Calculated properties

DFT-r2SCAN gives AlTc<sub>2</sub>Ge<sub>3</sub> (Amm2, no. 38) a K<sub>0</sub> of 181 GPa.